{"formula": "wurtzite InN", "sg": "P63mc", "case": "(11-20) surface, 5.3 Å film", "xc": "PBE", "EA [eV]": 4.77, "observed": "InN (P63mc): electron affinity 5.7 eV"}
{"formula": "MgPbS2", "sg": "Pmmn", "case": "(010)-oriented surface, film 17.1 angstroms in thickness", "xc": "PBEsol", "EA [eV]": 3.16}
{"formula": "MoSSe", "sg": "P63mc", "case": "2D form, thickness of 4 layers", "xc": "PBE+D3(BJ)", "remark": "doubtful", "EA [eV]": 3.55}
{"formula": "Al5P3As2", "sg": "R3m", "case": "(11-20)-oriented surface, film 3.9 angstroms in thickness", "xc": "PBEsol", "EA [eV]": 3.83}
{"formula": "HfSnO4", "sg": "Cmmm", "case": "(100)-oriented surface, film 13.4 angstroms in thickness", "xc": "LDA", "EA [eV]": 6.28}
{"formula": "BiSbSeTe2", "sg": "Pm", "case": "2D form, 1L", "xc": "rev-vdW-DF2", "remark": "doubtful", "EA [eV]": 4.67}
{"formula": "HfPtS4", "sg": "P2/m", "case": "2D form, 1L", "xc": "HSE06", "remark": "doubtful: the cell's symmetry or starting geometry may have kept it from a lower structure", "EA [eV]": 4.92}
{"formula": "Cs2PtBr6", "case": "film, in (110) orientation,, roughly 8 Å in thickness, outermost Br sites occupied by F", "xc": "PBEsol", "EA [eV]": 4.15}